* hydroxylated α-Al2O3(0001), with 15.3 bridging OH per nm², band of the umbrella of SiH3 bonded to O (one mode per cell) at the reacting site after the step O-H* + SiH3(NSi2H6) → O-SiH3* + disilazane, 1.4 nm² cell: r2SCAN+rVV10 (remark: not checked against measurements; the product may have lower forms) surface-normal component of the infrared intensity per cell 96 km/mol
* Σ5 (310)[001] symmetric tilt grain boundary in bcc Ta: r²SCAN minimum Ta-Ta distance 2.64 angstrom
* gallium nitride (GaN) [#186], B4 structure, fully relaxed (pure) shear in the (11-20)[0001] system: r²SCAN minimum phonon frequency over q-points commensurate with a small supercell at a shear strain of 21% (excluding acoustic modes at Γ, imaginary given as negative) 2.70 THz, minimum phonon frequency over q-points commensurate with a small supercell at a shear strain of 31.5% (excluding acoustic modes at Γ, imaginary given as negative) 1.63 THz
* amorphous SiO2 with 4.1 OH per nm², inhibitor layer of hexafluoroacetylacetone (enol) (bound by Hhfac + OH* → C5HO2F6* + H2O), 1.45 nm² cell, 0.7 molecules per nm²: r2SCAN+rVV10 (remark: one patch of a glass that a learned potential made; the slab has a lower form; this layer may not form) E<sub>HOMO</sub> − E<sub>vac</sub> of the slab -7.91 eV, conduction band minimum of the slab relative to vacuum -4.55 eV
* stepped Si(001)-(2×1) with rebonded SB steps, H-terminated except at the reaction site, reaction SiH2(g) → SiH2* (addition to dangling bonds; the Si atom bridges the two sites) at two neighbouring rebonded atoms at a step's foot (bare Si and bare Si), 4.73 nm² slab cell: ωB97M-V//r2SCAN+rVV10 (remark: not checked against measurements; a structure isn't fully relaxed) reaction energy ΔE, separated reactants → product -4.00 eV
* gas-phase dissociation GaMe2(vinyl) → GaMe(vinyl) + CH3: r2SCAN-D4//ωB97X-D3(BJ) (remark: not checked against measurements) dissociation energy at 0 K 3.01 eV
* gas-phase dissociative electron attachment e⁻ + GaCl2(SMe) → GaCl2 + SMe⁻: B2GP-PLYP-D3(BJ)//ωB97X-D3(BJ) (remark: not checked against measurements) thermochemical reaction threshold ΔE(0 K) 1.56 eV
* CCCCC(ads) on CoSi<sub>2</sub>(111) with Si termination: r2SCAN+rVV10//rev-vdW-DF2 (remark: the same calculation in rev-vdW-DF2 missed its lab check; the surface itself rearranges) formation energy ΔE<sub>f</sub> with respect to gaseous CH<sub>4</sub> and H<sub>2</sub> 10.73 eV